Relaxed structures from a DFT study of these cases:
- the reaction Ga(OH)2* + F* + H2O(g) → Ga(OH)3* + HF(g) at a top Ga atom (originally bonded to 5 F) on GaF3(01-12) at its fivefold site
- the reaction Ga(OH)3* → Ga vacancy + Ga(OH)3(g) at a top Ga atom (originally bonded to 5 F) on GaF3(01-12) at its fivefold site
- the reaction Ga* + 3 F* → Ga vacancy + GaF3(g) at a top Ga atom (originally bonded to 5 F) on GaF3(01-12) at its fivefold site
- the reaction Ga* + 3 F* + 3 H2O(g) → Ga vacancy + Ga(OH)3(g) + 3 HF(g) at a top Ga atom (originally bonded to 5 F) on GaF3(01-12) at its fivefold site
- the vacancy left by removing a top Ga atom (originally bonded to 5 F) and 3 F on GaF3(01-12) at its fivefold site
- the etch reaction GaF3(s) + 3 H2O(g) → Ga(OH)3(g) + 3 HF(g) of bulk GaF3 (R-3c)
- a top Ga atom (originally bonded to 5 F) carrying 2 OH (the surface has 2 F fewer) on GaF3(01-12) at its fivefold site
- a top Ga atom (originally bonded to 5 F) carrying 3 OH (the surface has 3 F fewer) on GaF3(01-12) at its fivefold site

They can include metastable forms and reference structures, such as a clean host or a free molecule. Learned potentials proposed many of the starting structures, and made any amorphous part.

A slab (F141Ga48H3O3), relaxed in r2SCAN+rVV10 with the first 56 atoms held:
195
Lattice="14.2072 0 0 0.9766 14.1736 0 0 0 30" pbc="T T F"
F 6.819 0.623 6
F 13.922 0.623 6
F 3.511 4.167 6.001
F 10.614 4.166 6
F 7.306 7.71 6
F 14.411 7.71 6
F 3.999 11.253 6
F 11.103 11.253 6
F 2.131 0.551 7.268
F 9.235 0.551 7.268
F 4.355 1.89 7.332
F 11.459 1.89 7.331
F 5.927 4.095 7.269
F 13.031 4.095 7.268
F 1.047 5.433 7.332
F 8.151 5.433 7.331
F 2.62 7.638 7.269
F 9.723 7.638 7.268
F 4.843 8.977 7.332
F 11.947 8.977 7.331
F 6.415 11.182 7.269
F 13.519 11.181 7.269
F 1.536 12.52 7.332
F 8.639 12.52 7.331
Ga 0.254 0.226 7.605
Ga 7.357 0.226 7.605
Ga 4.05 3.77 7.606
Ga 11.153 3.77 7.605
Ga 0.742 7.313 7.606
Ga 7.846 7.313 7.605
Ga 4.538 10.857 7.606
Ga 11.642 10.857 7.605
Ga 3.792 0.278 8.02
Ga 10.896 0.278 8.02
Ga 0.484 3.821 8.02
Ga 7.588 3.821 8.02
Ga 4.28 7.365 8.02
Ga 11.384 7.365 8.02
Ga 0.973 10.908 8.02
Ga 8.076 10.908 8.02
F 7.137 2.047 8.249
F 14.241 2.047 8.249
F 2.252 3.317 8.225
F 9.355 3.317 8.225
F 3.829 5.591 8.25
F 10.933 5.591 8.249
F 6.048 6.86 8.226
F 13.151 6.86 8.225
F 7.626 9.134 8.249
F 14.729 9.134 8.25
F 2.74 10.403 8.226
F 9.844 10.403 8.225
F 4.318 12.678 8.249
F 11.421 12.678 8.249
F 6.536 13.947 8.225
F 13.639 13.947 8.225
F 4.573 3.447 9.464
F 11.671 3.436 9.461
F 1.247 7.013 9.488
F 8.363 6.99 9.467
F 5.07 10.538 9.465
F 12.171 10.529 9.466
F 1.754 14.079 9.466
F 8.858 14.075 9.465
F 3.423 0.877 9.712
F 10.529 0.867 9.716
F 7.213 4.419 9.71
F 14.305 4.428 9.699
F 3.92 7.968 9.711
F 10.997 7.956 9.712
F 7.713 11.506 9.713
F 14.808 11.524 9.709
F 2.464 4.427 10.843
F 13.335 7.976 10.839
F 1.525 9.36 10.823
F 2.977 11.546 10.85
F 5.776 0.888 10.864
F 12.876 0.881 10.867
F 1.012 2.242 10.86
F 8.12 2.237 10.874
F 9.562 4.419 10.854
F 4.816 5.786 10.878
F 11.912 5.771 10.869
F 6.262 7.978 10.871
F 8.617 9.325 10.875
F 10.066 11.511 10.86
F 5.318 12.879 10.878
F 12.418 12.86 10.883
Ga 0.476 0.469 11.22
Ga 7.579 0.463 11.219
Ga 4.264 4.015 11.216
Ga 11.366 3.998 11.211
Ga 8.061 7.551 11.222
Ga 4.772 11.101 11.218
Ga 11.867 11.086 11.215
Ga 0.953 7.582 11.26
Ga 4.033 0.477 11.482
Ga 11.137 0.462 11.486
Ga 0.716 4.021 11.454
Ga 7.819 4.012 11.478
Ga 11.613 7.538 11.482
Ga 4.514 7.562 11.486
Ga 1.245 11.111 11.467
Ga 8.323 11.097 11.481
F 9.328 0.042 11.828
F 2.223 0.058 11.833
F 3.733 2.304 11.837
F 10.837 2.291 11.844
F 6.01 3.592 11.826
F 13.115 3.579 11.808
F 0.424 5.831 11.826
F 7.529 5.84 11.839
F 2.714 7.138 11.825
F 9.809 7.126 11.83
F 4.226 9.397 11.837
F 11.343 9.379 11.849
F 6.516 10.679 11.832
F 13.628 10.656 11.836
F 0.92 12.932 11.836
F 8.028 12.926 11.841
F 0.108 1.102 12.994
F 7.214 1.093 12.99
F 3.89 4.644 12.993
F 10.985 4.641 12.977
F 7.727 8.188 12.995
O 0.569 8.25 12.998
H 14.042 8.879 13.011
F 4.412 11.744 12.987
F 11.509 11.715 12.987
F 11.676 0.119 13.242
F 4.566 0.151 13.242
F 1.279 3.64 13.196
F 8.352 3.662 13.23
F 5.075 7.214 13.231
F 12.157 7.212 13.244
F 1.772 10.793 13.23
F 8.873 10.76 13.234
F 13.363 4.547 14.355
F 6.267 4.556 14.448
F 1.579 5.966 14.41
F 2.985 8.067 14.445
F 13.878 11.67 14.438
F 2.477 1.039 14.475
F 9.589 1.016 14.451
F 11.965 2.421 14.477
F 4.832 2.455 14.495
F 8.653 5.961 14.467
F 10.111 8.05 14.495
F 5.357 9.533 14.464
F 12.504 9.502 14.485
F 6.794 11.653 14.46
F 2.04 13.081 14.502
F 9.159 13.063 14.481
Ga 0.679 0.708 14.688
Ga 7.789 0.685 14.679
Ga 11.562 4.211 14.655
Ga 4.459 4.253 14.686
Ga 1.137 7.805 14.7
Ga 8.3 7.765 14.685
Ga 4.993 11.333 14.675
Ga 12.092 11.314 14.674
Ga 0.971 4.243 15.006
Ga 4.286 0.684 15.107
Ga 11.384 0.662 15.102
Ga 8.066 4.21 15.09
Ga 4.768 7.773 15.086
Ga 1.489 11.299 15.12
Ga 8.595 11.293 15.097
Ga 11.94 7.71 15.167
F 6.142 0.244 15.373
F 13.248 0.268 15.394
F 0.521 2.413 15.424
F 7.621 2.359 15.434
F 2.798 3.823 15.399
F 9.919 3.756 15.351
F 6.637 7.339 15.359
F 8.145 9.448 15.431
F 10.454 10.85 15.361
F 3.364 10.921 15.4
F 4.836 13.012 15.433
F 11.916 12.987 15.44
F 11.435 5.845 15.492
F 4.333 5.913 15.459
O 13.759 7.256 15.555
O 1.062 9.487 15.553
H 13.871 6.42 16.059
H 0.722 9.469 16.457
F 0.444 4.937 16.556
F 3.931 1.244 16.716
F 11.023 1.227 16.707
F 7.718 4.777 16.698
F 4.437 8.337 16.701
F 11.459 8.347 16.724
F 1.087 11.914 16.715
F 8.256 11.86 16.705

A slab (F141Ga48H3O3), relaxed in r2SCAN+rVV10 with the first 56 atoms held:
195
Lattice="14.2072 0 0 0.9766 14.1736 0 0 0 30" pbc="T T F"
F 6.819 0.623 6
F 13.922 0.623 6
F 3.511 4.167 6.001
F 10.614 4.166 6
F 7.306 7.71 6
F 14.411 7.71 6
F 3.999 11.253 6
F 11.103 11.253 6
F 2.131 0.551 7.268
F 9.235 0.551 7.268
F 4.355 1.89 7.332
F 11.459 1.89 7.331
F 5.927 4.095 7.269
F 13.031 4.095 7.268
F 1.047 5.433 7.332
F 8.151 5.433 7.331
F 2.62 7.638 7.269
F 9.723 7.638 7.268
F 4.843 8.977 7.332
F 11.947 8.977 7.331
F 6.415 11.182 7.269
F 13.519 11.181 7.269
F 1.536 12.52 7.332
F 8.639 12.52 7.331
Ga 0.254 0.226 7.605
Ga 7.357 0.226 7.605
Ga 4.05 3.77 7.606
Ga 11.153 3.77 7.605
Ga 0.742 7.313 7.606
Ga 7.846 7.313 7.605
Ga 4.538 10.857 7.606
Ga 11.642 10.857 7.605
Ga 3.792 0.278 8.02
Ga 10.896 0.278 8.02
Ga 0.484 3.821 8.02
Ga 7.588 3.821 8.02
Ga 4.28 7.365 8.02
Ga 11.384 7.365 8.02
Ga 0.973 10.908 8.02
Ga 8.076 10.908 8.02
F 7.137 2.047 8.249
F 14.241 2.047 8.249
F 2.252 3.317 8.225
F 9.355 3.317 8.225
F 3.829 5.591 8.25
F 10.933 5.591 8.249
F 6.048 6.86 8.226
F 13.151 6.86 8.225
F 7.626 9.134 8.249
F 14.729 9.134 8.25
F 2.74 10.403 8.226
F 9.844 10.403 8.225
F 4.318 12.678 8.249
F 11.421 12.678 8.249
F 6.536 13.947 8.225
F 13.639 13.947 8.225
F 11.676 3.437 9.459
F 4.573 3.453 9.469
F 1.252 7.018 9.489
F 8.357 6.988 9.47
F 5.067 10.534 9.465
F 12.168 10.53 9.468
F 1.757 14.08 9.462
F 8.855 14.072 9.465
F 3.426 0.875 9.714
F 10.525 0.868 9.714
F 7.217 4.419 9.711
F 14.31 4.435 9.695
F 3.927 7.951 9.721
F 11.003 7.955 9.714
F 7.708 11.503 9.713
F 14.795 11.536 9.699
F 1.018 2.248 10.84
F 9.57 4.419 10.847
F 13.342 7.989 10.845
F 1.518 9.369 10.819
F 2.974 11.554 10.835
F 5.775 0.882 10.869
F 12.872 0.888 10.857
F 8.124 2.229 10.868
F 2.475 4.436 10.855
F 4.82 5.786 10.911
F 11.92 5.775 10.868
F 6.255 7.964 10.913
F 8.61 9.319 10.873
F 10.059 11.505 10.859
F 5.314 12.875 10.885
F 12.413 12.86 10.884
Ga 0.474 0.482 11.211
Ga 7.579 0.456 11.22
Ga 4.271 4.01 11.228
Ga 11.372 4 11.209
Ga 8.068 7.542 11.226
Ga 4.765 11.099 11.219
Ga 11.861 11.087 11.218
Ga 0.951 7.586 11.259
Ga 0.721 4.024 11.448
Ga 1.236 11.128 11.444
Ga 4.031 0.473 11.486
Ga 11.136 0.465 11.483
Ga 7.829 4.003 11.475
Ga 11.621 7.54 11.486
Ga 4.507 7.56 11.511
Ga 8.317 11.091 11.482
F 9.329 0.039 11.828
F 2.219 0.064 11.832
F 3.737 2.3 11.844
F 10.838 2.293 11.841
F 6.021 3.578 11.819
F 13.121 3.579 11.802
F 0.418 5.834 11.813
F 7.539 5.829 11.846
F 9.819 7.121 11.829
F 4.213 9.397 11.838
F 6.509 10.673 11.83
F 13.626 10.66 11.831
F 0.909 12.948 11.819
F 8.026 12.92 11.842
F 2.706 7.149 11.85
F 11.339 9.379 11.85
F 0.104 1.128 12.98
F 7.215 1.084 12.992
F 3.914 4.625 13.014
F 11.001 4.647 12.974
O 0.614 8.248 13.01
F 7.734 8.174 12.994
H 14.136 8.928 13.043
F 4.401 11.729 12.992
F 11.49 11.717 12.987
F 4.56 0.138 13.247
F 11.677 0.118 13.239
F 1.287 3.612 13.178
F 8.388 3.641 13.217
F 12.191 7.219 13.242
F 8.859 10.749 13.235
F 1.768 10.834 13.203
F 4.924 7.222 13.308
F 1.603 5.944 14.291
F 6.305 4.532 14.396
F 13.385 4.547 14.354
F 13.847 11.732 14.381
F 2.048 13.122 14.433
F 9.59 0.996 14.453
F 2.486 1.059 14.475
F 4.861 2.429 14.524
F 11.977 2.423 14.457
F 8.724 5.939 14.454
F 10.143 8.064 14.453
F 5.313 9.507 14.48
F 12.504 9.524 14.485
F 6.771 11.622 14.468
F 9.145 13.045 14.488
Ga 0.683 0.746 14.674
Ga 7.786 0.669 14.682
Ga 4.505 4.227 14.7
Ga 11.583 4.214 14.651
Ga 8.348 7.743 14.669
Ga 1.16 7.765 14.71
Ga 4.966 11.298 14.682
Ga 12.072 11.325 14.679
Ga 1.004 4.258 14.976
Ga 4.283 0.656 15.114
Ga 11.39 0.667 15.096
Ga 8.095 4.198 15.07
Ga 8.573 11.27 15.101
Ga 1.428 11.389 15.062
Ga 4.823 7.71 15.213
Ga 11.967 7.726 15.159
O 2.924 8.09 15.154
F 6.691 7.252 15.291
F 6.139 0.223 15.377
F 13.26 0.281 15.38
F 7.633 2.347 15.426
F 0.53 2.439 15.426
F 9.945 3.749 15.353
F 2.822 3.822 15.38
F 8.149 9.415 15.426
F 0.898 9.606 15.365
F 10.44 10.85 15.365
F 3.294 10.89 15.381
F 4.806 12.979 15.429
F 11.47 5.852 15.479
F 11.913 12.994 15.455
F 4.438 5.84 15.569
O 13.791 7.286 15.558
H 2.914 8.805 15.811
H 13.907 6.469 16.092
F 0.524 4.993 16.523
F 3.918 1.202 16.724
F 11.043 1.252 16.696
F 7.718 4.761 16.672
F 11.431 8.322 16.71
F 8.231 11.832 16.71
F 1.106 12.002 16.662
F 4.855 8.399 16.832

A slab (F141Ga48H3O3), relaxed in r2SCAN+rVV10 with the first 56 atoms held:
195
Lattice="14.2072 0 0 0.9766 14.1736 0 0 0 30" pbc="T T F"
F 6.819 0.623 6
F 13.922 0.623 6
F 3.511 4.167 6.001
F 10.614 4.166 6
F 7.306 7.71 6
F 14.411 7.71 6
F 3.999 11.253 6
F 11.103 11.253 6
F 2.131 0.551 7.268
F 9.235 0.551 7.268
F 4.355 1.89 7.332
F 11.459 1.89 7.331
F 5.927 4.095 7.269
F 13.031 4.095 7.268
F 1.047 5.433 7.332
F 8.151 5.433 7.331
F 2.62 7.638 7.269
F 9.723 7.638 7.268
F 4.843 8.977 7.332
F 11.947 8.977 7.331
F 6.415 11.182 7.269
F 13.519 11.181 7.269
F 1.536 12.52 7.332
F 8.639 12.52 7.331
Ga 0.254 0.226 7.605
Ga 7.357 0.226 7.605
Ga 4.05 3.77 7.606
Ga 11.153 3.77 7.605
Ga 0.742 7.313 7.606
Ga 7.846 7.313 7.605
Ga 4.538 10.857 7.606
Ga 11.642 10.857 7.605
Ga 3.792 0.278 8.02
Ga 10.896 0.278 8.02
Ga 0.484 3.821 8.02
Ga 7.588 3.821 8.02
Ga 4.28 7.365 8.02
Ga 11.384 7.365 8.02
Ga 0.973 10.908 8.02
Ga 8.076 10.908 8.02
F 7.137 2.047 8.249
F 14.241 2.047 8.249
F 2.252 3.317 8.225
F 9.355 3.317 8.225
F 3.829 5.591 8.25
F 10.933 5.591 8.249
F 6.048 6.86 8.226
F 13.151 6.86 8.225
F 7.626 9.134 8.249
F 14.729 9.134 8.25
F 2.74 10.403 8.226
F 9.844 10.403 8.225
F 4.318 12.678 8.249
F 11.421 12.678 8.249
F 6.536 13.947 8.225
F 13.639 13.947 8.225
F 11.675 3.446 9.46
F 4.57 3.45 9.47
F 1.265 7.008 9.479
F 8.366 6.988 9.467
F 5.058 10.532 9.466
F 12.163 10.533 9.465
F 1.755 14.073 9.46
F 8.853 14.076 9.466
F 3.424 0.878 9.713
F 10.522 0.875 9.711
F 7.211 4.417 9.711
F 14.314 4.439 9.697
F 3.92 7.943 9.727
F 11.026 7.953 9.72
F 7.703 11.506 9.71
F 14.803 11.517 9.704
F 1.016 2.238 10.823
F 9.564 4.426 10.845
F 2.956 11.529 10.848
F 5.768 0.884 10.869
F 12.87 0.89 10.854
F 8.114 2.236 10.871
F 2.473 4.438 10.866
F 4.811 5.781 10.912
F 11.927 5.784 10.88
F 6.267 7.966 10.886
F 13.365 7.985 10.867
F 1.518 9.339 10.87
F 8.612 9.324 10.867
F 10.054 11.512 10.853
F 5.301 12.874 10.879
F 12.401 12.871 10.878
Ga 0.468 0.473 11.209
Ga 7.574 0.46 11.22
Ga 4.27 4.004 11.228
Ga 11.366 4.011 11.211
Ga 8.079 7.547 11.223
Ga 0.953 7.574 11.237
Ga 4.754 11.098 11.219
Ga 11.857 11.093 11.219
Ga 0.711 4.003 11.444
Ga 4.026 0.471 11.485
Ga 11.132 0.471 11.482
Ga 7.826 4.009 11.478
Ga 4.531 7.564 11.508
Ga 11.634 7.555 11.506
Ga 1.208 11.115 11.465
Ga 8.314 11.095 11.478
F 9.323 0.049 11.827
F 2.215 0.063 11.83
F 3.734 2.302 11.847
F 10.834 2.3 11.835
F 6.013 3.59 11.832
F 13.116 3.578 11.798
F 0.435 5.837 11.812
F 7.538 5.836 11.841
F 9.826 7.124 11.829
F 4.219 9.39 11.846
F 11.327 9.386 11.847
F 6.502 10.676 11.822
F 13.609 10.682 11.817
F 0.906 12.945 11.822
F 8.019 12.924 11.838
F 2.71 7.133 11.864
F 0.105 1.131 12.974
F 7.208 1.089 12.991
F 3.896 4.635 13.032
F 10.993 4.648 12.975
F 0.63 8.214 13.001
F 7.736 8.178 12.989
F 4.394 11.731 12.993
F 11.474 11.727 12.986
F 4.553 0.126 13.245
F 11.676 0.127 13.236
F 1.298 3.595 13.159
F 8.375 3.65 13.223
F 1.768 10.826 13.209
F 8.857 10.754 13.229
F 4.993 7.212 13.278
F 12.206 7.227 13.251
H 2.274 5.887 13.585
F 13.387 4.539 14.338
O 1.649 5.954 14.317
F 9.589 1.012 14.445
F 6.294 4.538 14.425
F 6.776 11.669 14.425
F 13.834 11.75 14.366
F 2.036 13.13 14.439
F 2.489 1.053 14.479
F 4.876 2.418 14.484
F 11.969 2.429 14.456
F 8.713 5.946 14.463
F 10.14 8.071 14.451
F 5.356 9.539 14.525
F 12.478 9.545 14.536
F 9.153 13.057 14.484
Ga 7.789 0.678 14.679
Ga 0.681 0.761 14.672
Ga 4.507 4.205 14.725
Ga 11.591 4.225 14.653
Ga 1.19 7.757 14.724
Ga 8.347 7.755 14.669
Ga 4.981 11.327 14.68
Ga 12.057 11.335 14.676
O 2.991 8.226 14.858
Ga 1.015 4.287 14.985
Ga 1.393 11.397 15.047
Ga 4.29 0.662 15.109
Ga 11.387 0.677 15.095
Ga 8.099 4.204 15.083
Ga 8.563 11.286 15.093
Ga 4.82 7.722 15.204
Ga 11.978 7.75 15.161
H 3.001 9.126 15.225
F 6.688 7.267 15.298
F 0.914 9.59 15.327
F 6.142 0.223 15.371
F 13.259 0.296 15.382
F 7.632 2.351 15.431
F 0.537 2.455 15.414
F 2.841 3.767 15.403
F 9.947 3.762 15.355
F 8.141 9.431 15.416
F 3.289 10.898 15.357
F 10.419 10.878 15.376
F 4.802 12.989 15.449
F 4.383 5.86 15.522
F 11.483 5.863 15.472
F 11.91 13.005 15.452
O 13.803 7.306 15.551
H 13.908 6.481 16.077
F 0.482 4.989 16.534
F 3.952 1.239 16.715
F 11.034 1.257 16.696
F 7.706 4.752 16.685
F 11.417 8.29 16.723
F 8.175 11.846 16.693
F 1.086 11.981 16.657
F 4.799 8.335 16.844

A slab (F141Ga48H3O3), relaxed in r2SCAN+rVV10 with the first 56 atoms held:
195
Lattice="14.2072 0 0 0.9766 14.1736 0 0 0 30" pbc="T T F"
F 6.819 0.623 6
F 13.922 0.623 6
F 3.511 4.167 6.001
F 10.614 4.166 6
F 7.306 7.71 6
F 14.411 7.71 6
F 3.999 11.253 6
F 11.103 11.253 6
F 2.131 0.551 7.268
F 9.235 0.551 7.268
F 4.355 1.89 7.332
F 11.459 1.89 7.331
F 5.927 4.095 7.269
F 13.031 4.095 7.268
F 1.047 5.433 7.332
F 8.151 5.433 7.331
F 2.62 7.638 7.269
F 9.723 7.638 7.268
F 4.843 8.977 7.332
F 11.947 8.977 7.331
F 6.415 11.182 7.269
F 13.519 11.181 7.269
F 1.536 12.52 7.332
F 8.639 12.52 7.331
Ga 0.254 0.226 7.605
Ga 7.357 0.226 7.605
Ga 4.05 3.77 7.606
Ga 11.153 3.77 7.605
Ga 0.742 7.313 7.606
Ga 7.846 7.313 7.605
Ga 4.538 10.857 7.606
Ga 11.642 10.857 7.605
Ga 3.792 0.278 8.02
Ga 10.896 0.278 8.02
Ga 0.484 3.821 8.02
Ga 7.588 3.821 8.02
Ga 4.28 7.365 8.02
Ga 11.384 7.365 8.02
Ga 0.973 10.908 8.02
Ga 8.076 10.908 8.02
F 7.137 2.047 8.249
F 14.241 2.047 8.249
F 2.252 3.317 8.225
F 9.355 3.317 8.225
F 3.829 5.591 8.25
F 10.933 5.591 8.249
F 6.048 6.86 8.226
F 13.151 6.86 8.225
F 7.626 9.134 8.249
F 14.729 9.134 8.25
F 2.74 10.403 8.226
F 9.844 10.403 8.225
F 4.318 12.678 8.249
F 11.421 12.678 8.249
F 6.536 13.947 8.225
F 13.639 13.947 8.225
F 4.585 3.425 9.45
F 11.675 3.449 9.466
F 1.222 7.024 9.498
F 8.369 6.996 9.475
F 5.065 10.54 9.463
F 12.159 10.537 9.467
F 1.751 14.075 9.463
F 8.854 14.073 9.465
F 3.418 0.867 9.715
F 10.521 0.879 9.711
F 7.227 4.419 9.713
F 14.304 4.43 9.698
F 3.92 7.989 9.695
F 11.03 7.951 9.724
F 7.701 11.505 9.712
F 14.812 11.499 9.715
F 1.015 2.237 10.844
F 2.474 4.407 10.823
F 4.844 5.764 10.836
F 5.764 0.871 10.866
F 12.867 0.893 10.858
F 8.122 2.234 10.87
F 9.575 4.429 10.863
F 11.921 5.791 10.898
F 6.271 7.955 10.866
F 13.362 7.984 10.931
F 1.512 9.326 10.933
F 8.605 9.322 10.892
F 2.955 11.514 10.872
F 10.045 11.514 10.852
F 5.289 12.861 10.902
F 12.394 12.877 10.882
Ga 0.464 0.47 11.214
Ga 7.572 0.461 11.215
Ga 4.276 4.001 11.191
Ga 11.379 4.015 11.219
Ga 8.07 7.544 11.24
Ga 4.752 11.083 11.22
Ga 11.85 11.097 11.219
Ga 0.958 7.551 11.306
Ga 0.724 4.012 11.442
Ga 4.514 7.535 11.444
Ga 4.02 0.465 11.485
Ga 11.128 0.477 11.483
Ga 7.834 4.006 11.483
Ga 11.623 7.564 11.517
Ga 1.201 11.104 11.489
Ga 8.309 11.097 11.48
F 2.731 7.037 11.729
F 2.209 0.061 11.838
F 9.32 0.054 11.831
F 3.74 2.296 11.835
F 10.837 2.306 11.844
F 6.021 3.577 11.811
F 13.125 3.578 11.816
F 0.414 5.81 11.844
F 4.268 9.365 11.821
F 6.504 10.679 11.829
F 13.592 10.691 11.83
F 0.901 12.946 11.825
F 8.02 12.926 11.843
F 7.539 5.831 11.85
F 9.814 7.141 11.855
F 11.308 9.396 11.851
F 0.098 1.139 12.981
F 7.196 1.1 12.985
F 3.915 4.639 12.962
F 11.015 4.661 12.994
F 7.701 8.181 13.023
F 4.38 11.661 13.025
F 11.44 11.743 12.98
F 0.644 8.104 13.081
F 4.538 0.094 13.244
F 11.674 0.147 13.244
F 1.315 3.636 13.178
F 8.401 3.648 13.227
F 5.087 7.167 13.194
F 1.74 10.846 13.24
F 8.827 10.753 13.246
F 12.122 7.236 13.293
F 3.028 8.379 13.895
F 9.577 1.016 14.43
F 4.878 2.385 14.403
F 6.31 4.476 14.38
F 13.426 4.568 14.386
F 1.745 5.978 14.354
F 6.701 11.563 14.449
F 13.8 11.767 14.37
F 2.478 1.05 14.482
F 11.963 2.459 14.486
F 8.521 5.975 14.498
F 12.434 9.555 14.516
F 2 13.143 14.486
F 9.117 13.053 14.466
Ga 4.514 4.168 14.621
Ga 7.779 0.678 14.666
Ga 0.663 0.772 14.68
Ga 11.608 4.255 14.67
Ga 8.198 7.772 14.744
F 10.037 7.995 14.682
Ga 4.899 11.346 14.742
Ga 12.03 11.35 14.665
Ga 1.414 7.85 14.841
Ga 4.494 7.71 14.946
F 5.178 9.508 14.93
Ga 1.052 4.297 14.966
Ga 4.284 0.675 15.099
Ga 11.37 0.688 15.097
Ga 8.082 4.187 15.093
Ga 8.532 11.294 15.093
Ga 1.374 11.391 15.089
Ga 12.049 7.748 15.177
F 6.138 0.231 15.369
F 13.235 0.335 15.403
F 7.64 2.34 15.449
F 0.549 2.469 15.422
F 2.867 3.776 15.361
F 9.941 3.827 15.364
F 4.46 5.812 15.434
F 6.438 7.434 15.388
F 10.389 10.892 15.382
F 11.873 13.021 15.45
F 11.536 5.867 15.534
O 13.903 7.289 15.506
F 8.062 9.459 15.472
O 0.986 9.587 15.464
F 3.253 11.041 15.473
F 4.831 13.03 15.492
H 13.982 6.481 16.049
O 3.006 7.737 16.155
H 14.835 9.539 16.359
F 0.657 4.997 16.553
F 3.97 1.313 16.69
F 10.986 1.269 16.693
F 7.666 4.737 16.697
F 8.14 11.886 16.683
F 0.938 12.003 16.683
H 3.014 7.023 16.803
F 11.64 8.336 16.774
